crystal	case	functional	remark	zero-point energy correction to the activation barrier from the adsorbed state [eV]	ΔE_ZPE of the TS, referenced to infinitely separated reactants [eV]	change in zero-point energy from isolated reactants to isolated products [eV]
SiO2(101) (α-cristobalite, 4.9 single silanols/nm²)	reaction Ta-O-H* + GaMe3 → Ta-O-GaMe2* + CH4 (next cycle's ligand exchange; following O-H* + TaCl5 → O-TaCl4* + HCl and then O-TaCl4* + H2O → O-TaCl3(OH)* + HCl and then O-TaCl3(OH)* + H2O → O-TaCl2(OH)2* + HCl and then O-TaCl2(OH)2* + H2O → O-TaCl(OH)3* + HCl and then O-TaCl(OH)3* + H2O → O-Ta(OH)4* + HCl; the grafted Ta is bonded to one O and one OH of the surface), simulation box cross-sectional area: 1.63 nm2	r²SCAN+rVV10	other bonds change too	-0.08	-0.02	0.06